According to LAK, NiPtBa2S6 [#225] (at 3 GPa) has a density of states within about 0.2 eV of the Fermi energy of 1.012 states/eV per atom.
According to HSE06+BSE, Mg2BO3F [R-3c] has an Eb (lowest direct exciton) of 1.708 eV, a lowest bright exciton energy of 4.862 eV and an index of refraction at 589 nm (excitons included) of 1.443.